Task: estimate the HSE06 on r2SCAN geometries result for an O atom (bonded to 2 In, 1 Ga and 1 Zn; 3.08 Å from the defect) at interstitial H (charge -1; as H on metal; nearest metals In at 1.8 Å, Zn at 1.8 Å, Ga at 2.8 Å, In at 2.9 Å and Zn at 3.0 Å) in amorphous 4:2:3 indium-gallium-zinc oxide (remark: such values missed their lab check; a learned potential made the glass; usually not the lowest form at this charge).
Answer: ¹⁷O quadrupole coupling C_Q (eQV_zz/h) 2.46 MHz